Calculated properties

HfZr3O8 (P-4m2) / LAK (remark: doubtful: it includes the strain energy of another functional's geometry) / E_form -3.81 eV atom⁻¹
B2Ni5 (Cmmm), ferromagnetic / SCAN / N(E) within ~0.4 eV of EF 0.650 states/eV per atom / spin polarization near EF -29.49 % / maximum spin magnetic moment on a single atom 0.791 μ_B
MoPt3 (Pmmm) / vdW-DF / V/N 16.1 Å³/atom
elpasolite CrCs2F6K / r2SCAN+rVV10 / maximum spin magnetic moment on a single atom 2.546 μ_B